Calculated properties

Crystal & Symmetry & Method & Density of states within about 0.4 eV of the Fermi energy [states/eV per atom] & E$_{mix}$ (ref. Pt$_{2}$In$_{3}$ and Pt$_{2}$Al$_{3}$, both P$\bar{3}$m1) [meV/atom] \\
\hline
Pt2AlIn2 & Cm & r2SCAN & 0.211 & 82.21 \\